Computed values

crystal  space group  case  method  result
PdAlO₂  P6₃/mmc  -  PBEsol+DMFT  largest lasting moment of a d shell in the paramagnet 0.074 μB; largest instantaneous moment of a d shell 0.879 μB; mass enhancement of the quasiparticles 1.239
Ba₂Ca₂GaSn  P1̄  -  r2SCAN  formation energy -0.43 eV/atom
ScCoH₆  R3̄m  -  PBEsol+DMFT  largest lasting moment of a d shell in the paramagnet 0.030 μB; largest instantaneous moment of a d shell 1.237 μB
KAgCl₂  R3̄m  with the lattice vectors of KAuCl₂  HSE06  calculated band gap 5.00 eV